First-principles data

Q: What does PBEsol give for an ordered alloy with Ni on 1 of 16 W sites in W (Im-3m) (neutral W15Ni cell of symmetry Pm-3m)?
A: The mean a-axis lattice parameter in terms of the host cell is 3.137 Å.

Q: What does BEEF-vdW on rev-vdW-DF2 geometries give for an ordered monolayer of the carboxylic acid C7HF5O2 (R-COOH → RCOO* + H*, R = pentafluorophenyl, H* on a surface anion) on unmodified ZrO2(-111) in the monoclinic phase (molecular coverage 3.38 nm⁻², 3 per periodic cell) (remark: not checked against measurements)?
A: The per-molecule reaction energy ΔE_r (from the uncoated surface and gaseous reactant, ΔE_r < 0 favorable) is -2.27 eV.

Task: estimate the r2SCAN result for the Ge(Si)–Mg(Si) complex in β-Si3N4 (charge -1, Cs symmetry, local vibrational mode: the highest of 2, mostly of atoms other than the defect's Mg).
Answer: vibrational frequency in the harmonic approximation 1217 cm^-1

Q: What does LAK on r2SCAN geometries give for an O atom (bonded to 1 Ga and 3 Zn; 3.68 Å from the defect) at interstitial H (charge -1; as H on metal; nearest metals Zn at 1.7 Å, Ga at 1.8 Å, Ga at 2.7 Å, Zn at 2.8 Å and Zn at 3.0 Å) in Ga-Zn-O in the amorphous phase (Ga:Zn at. ratio 1:2) (remark: such values missed their lab check; a learned potential made the glass; usually not the lowest form at this charge; includes a lasting rearrangement of the glass)?
A: The nuclear quadrupole coupling constant C_Q of ¹⁷O is -2.58 MHz.

Task: estimate the r2SCAN with semicore states result for an In atom (bonded to 6 O at 2.11 to 2.39 Å) in amorphous phase of In-Ga-Zn-O with 1:3:2 cation stoichiometry (undefected host, quenched structure no. 8) (remark: such values missed their lab check, which had only other elements; a learned potential made the glass; the sign means little, as η is near 1).
Answer: indium-115 quadrupolar coupling C_Q 284 MHz

Q: What does PBEsol give for O diffusion along the coincidence interface of Cu(111) with Al-terminated wurtzite AlN(0001) (commensurate 13:9 interface supercell, rotated 13.9°, AlN strained -2.2%/-2.2%) (remark: the same calculation in r2SCAN missed its lab check; an idealized interface)?
A: The energy barrier for interstitial oxygen migration parallel to [-101] is 0.69 eV and the energy barrier for interstitial oxygen migration parallel to [1-21] is 0.69 eV.

Task: estimate the r2SCAN molecular dynamics result for the recoil ejection of F from the surface of clean Mo(110) + 3.6 F/nm² (outermost F atom with 3 F-Mo bonds to the surface, 5.69 eV recoil along the outward surface normal, 0.84 nm² cell, 0 K, single trajectory) (remark: the fragment may still share charge with the slab where its flight was stopped).
Answer: peak restoring force on F 2.60 eV/Å, vertical rise Δz of F at maximum force 0.80 Å, outgoing angle θ_out measured from the normal as the F gets clear of the surface 7 °, lateral KE of the ejected F as it comes clear 0.02 eV, kinetic energy of the substrate when F clears the surface 0.09 eV and largest slab-atom displacement at the moment the ejected F comes clear 0.14 Å

Task: estimate the PBEsol on r2SCAN+rVV10 geometries result for a shorted capacitor of wurtzite Al0.67Sc0.33N (0001) between Ti-ended TiN(111) electrodes (8 cation planes thick, ordered alloy with zigzag chains of the rarer cation, rock-salt TiN strained to fit the film, single domain, with In in place of all the outermost cations at its top interface) (remark: not checked against measurements; the electrode is strained by up to 5.6%; an interface reacted; such voltages were far off in lab checks, mostly with the wrong sign).
Answer: built-in potential at zero displacement field (top minus bottom electron barrier) 0.37 V

Task: estimate the ωB97M-V//r2SCAN+rVV10 result for the ligand transfer F* + AlCl(CH3)2 → CH3* + AlFCl(CH3), which hands CH3 to a top Sr atom (originally bonded to 7 F) on SrF2(111) (1.29 nm² cell) (remark: r2SCAN+rVV10 missed its lab check on barriers; a higher saddle may lie on the way).
Answer: intrinsic activation energy (relative to the adsorbed reactant) 2.47 eV, E_TS relative to the separated reactants 0.53 eV, barrier for the reverse step, starting from the adsorbed products 1.46 eV and overall energy barrier, desorption included (largest energy rise from any state to any later state) 3.13 eV

Q: What does ωB97M-V//ωB97X-D3(BJ) give for the gas-phase dissociative ionization e⁻ + NbPhCl4 → NbPhCl3 + Cl⁺ + 2 e⁻ (remark: not checked against measurements)?
A: The 0 K thermochemical limit for the reaction is 15.98 eV.

Task: estimate the r2SCAN+rVV10 on r2SCAN geometries result for an extra Co atom in organosilicate glass (SiCOH) with CH2 as a quarter of its bridges (charge state q = +2, electron chemical potential at midgap, average over the cells' most stable sites) (remark: not checked against measurements; the glass is a bond-switching model).
Answer: solution energy with bulk cobalt as the reference state 4.92 eV and formation energy with μ_Co set to the energy of an isolated Co atom 0.02 eV

Task: estimate the transition-state theory on ωB97M-V//r2SCAN+rVV10 result for the reaction ZnEt* → Zn* + Et* (further dissociation; following ZnEt2 → ZnEt* + Et*; the grafted Zn is bonded to two O of the surface) on TiO2 (anatase, clean (101) surface) (lateral cell area of 1.16 nm²) (remark: not checked against measurements; a lower path may exist).
Answer: log10 of k in 1/s for the activated step at a temperature of 100 °C -4.9, log10 of k in 1/s for the activated step at a temperature of 200 °C -1.3, log10 of k in 1/s for the activated step at a temperature of 300 °C 1.0 and log10 of k in 1/s for the activated step at a temperature of 400 °C 2.7

Q: What does r2SCAN on r2SCAN+rVV10 geometries give for a surface O atom (bonded to Si, and to Si of the adsorbate; 0.8 Å below the adsorbate-free surface's top heavy atom) beside reacted SiMe3(NMe2) (split into C3H9Si (on O) and C3H9N (with CH3 from the slab, with no bond to the surface)) on low-cristobalite SiO2(101) covered with OCH3 at an areal density of 4.9 nm⁻² (adsorbate coverage of 0.61 per nm²) (remark: other products may be lower)?
A: The Bader atomic charge q(O) in the electronic ground state is -1.63 e and the Bader charge on core-ionised O, counting the hole's positive charge is -0.91 e.

Task: estimate the rev-vdW-DF2 result for Pd_6 cluster on the hydroxylated (-111) surface of monoclinic HfO2 with 2.3 nm⁻² terminal OH and 2.3 nm⁻² bridging OH (lowest-energy structure found, unreacted with the surface) (remark: the same calculation in r2SCAN+rVV10 missed its lab check).
Answer: per-atom dissociation energy of the supported cluster into isolated adatoms 0.28 eV, dissociation energy for loss of one atom as an isolated adatom 0.88 eV, excess energy per atom relative to the bulk metal 1.37 eV, average binding energy per atom of the supported cluster, free-atom reference (positive = bound) 2.65 eV, energy required to break up into separate 4- and 2-atom clusters on the surface 1.61 eV and energy required to break up into separate 3- and 3-atom clusters on the surface 2.68 eV

Q: What does r2SCAN give for a Ga atom (bonded to 5 O; 3.46 Å from the defect) at an O vacancy holding two H (charge +2; as one H on metal and a hydroxyl; the missing O was bonded to 2 In and 1 Ga; nearest metals Ga at 1.9 Å, In at 2.3 Å, In at 2.4 Å, In at 3.4 Å and Ga at 3.5 Å) in In-Ga-O in the amorphous phase (In:Ga at. ratio 1:2) (remark: not checked against measurements; a learned potential made the glass; includes a lasting rearrangement of the glass; without the cell's charged background, about 0.2 eV higher per unit of positive charge; with the core hole its sign may differ)?
A: The Ga 1s XPS binding energy shift (initial-state approximation) referenced to the mean of all Ga sites in the defect-free film is -0.08 eV and the Ga 1s binding energy shift in the initial-state approximation, relative to the same atom without the defect is 0.30 eV.

Task: estimate the r2SCAN result for vacancy-assisted vanadium migration in W2C (P-31m) (at a W lattice site with a paired W vacancy, rich limits bounded by the pure elements or by spontaneously forming vacancies, no competing compounds included) (remark: this method missed its lab check; diffusion in real samples may be far faster).
Answer: E_a for diffusion, equilibrium c_v, W-rich 4.00 eV and E_a for diffusion, equilibrium c_v, C-rich 3.96 eV

Q: What does RPBE on rescaled rev-vdW-DF2 geometries give for Zr substituting for one Si atom at a depth of 4.4 Å in Co/Si-terminated CoSi(100) (remark: the same calculation in rev-vdW-DF2 missed its lab check on pure metals; the clean slab may be magnetic)?
A: The substitutional energy of Zr at the Si site (μ_Zr and μ_Si from the pure solids) is 1.38 eV.

Task: estimate the optB86b-vdW on r2SCAN geometries result for Ga migration by the vacancy mechanism in MoP (P-6m2) (on Mo's site, paired with a vacancy of Mo) (remark: not checked against measurements; a structure wasn't relaxed in its final electronic state; activation energies built on it missed their lab check).
Answer: migration barrier within the (001) plane 3.64 eV, upper bound on the migration barrier for three-dimensional diffusion 4.95 eV and energy of the highest solute–vacancy exchange transition state above the lowest-energy solute–vacancy pair 3.64 eV

Task: estimate the rev-vdW-DF2 on r2SCAN+rVV10 geometries result for one Cd atom on free-standing monolayer 1H-MoSe2 with two neighbouring empty Se columns (remark: not checked against measurements).
Answer: through-sheet diffusion barrier from where the atom lands 0.64 eV

Q: What does r2SCAN on HSE06 geometries give for the V(Ga) defect in beta-Ga2O3 (C2/m) (charge +1, spin 1, on the Ga site with 4 O at a mean 1.84 Å, about C1 symmetry, nucleus: Ga with 6 O at 1.91 to 2.17 Å, 8.55 Å from the atom with the most spin) (remark: a lower, rearranged state exists; the state is in doubt; the isotropic part lacks core polarization; in a test radical the isotropic part was over 25% off the all-electron value)?
A: The A_iso(⁶⁹Ga) is -12.8 MHz and the ⁶⁹Ga anisotropic hyperfine parameter b (A∥ = a + 2b) is 0.59 MHz.

Q: What does TASK on r2SCAN geometries give for carbon-doped GaAlAs2 (P-4m2) containing 6.8×10²⁰ cm⁻³ of substitutional C_Ga (6.25% of that sublattice) (neutral dopants arranged periodically in an ordered alloy, fixed undoped r2SCAN cell, without spin-orbit interaction) (remark: not checked against measurements; one dopant per cell can't show mixed charge states)?
A: The number of itinerant carriers in the host bands per dopant is 0.00.

Q: What does transition-state theory with Eckart tunneling on r2SCAN-D4//ωB97X-D3(BJ) give for the abstraction ReCl5(g) + CH3(g) → ReCl4(g) + CH3Cl(g) (remark: not checked against measurements; strong spin-orbit coupling is left out)?
A: The base-10 logarithm of the limiting high-pressure rate constant k_∞ in cm³ molecule⁻¹ s⁻¹ at 100 °C is -11.1, the base-10 logarithm of the limiting high-pressure rate constant k_∞ in cm³ molecule⁻¹ s⁻¹ at 200 °C is -11.3, the base-10 logarithm of the limiting high-pressure rate constant k_∞ in cm³ molecule⁻¹ s⁻¹ at 300 °C is -11.4 and the base-10 logarithm of the limiting high-pressure rate constant k_∞ in cm³ molecule⁻¹ s⁻¹ at 400 °C is -11.4.

Task: estimate the r2SCAN with a full core hole result for an O atom (neighbours Zn at 1.94 Å (which has 4 O), Zn at 1.95 Å (4 O), Zn at 1.97 Å (3 O), Zn at 2.01 Å (3 O); 2.65 Å from the defect) at an O vacancy (charge 0; the missing O was bonded to 4 Zn; nearest metals Zn at 1.5 Å, Zn at 1.8 Å, Zn at 2.0 Å, Zn at 2.4 Å and Zn at 3.2 Å) in In-Zn-O in the amorphous phase (In:Zn at. ratio 1:5) (broadened by 1 eV, energy scale aligned to the experimental peak of ZnO) (remark: not checked against measurements; a learned potential made the glass).
Answer: O K-edge XAS cross section at the maximum of the sole peak 1.09 Mb

Task: estimate the HSE06-D3(BJ)//r2SCAN+rVV10 result for the reaction Br* + H* → HBr(g) (recombinative desorption) at facing atoms of two dimer rows (Si-Br and Si-H) on otherwise hydrogen-terminated Si(001)-2×1 surface (lateral cell size 2.36 nm²) (remark: r2SCAN+rVV10 missed its lab check on barriers; no saddle was found).
Answer: energy barrier 3.30 eV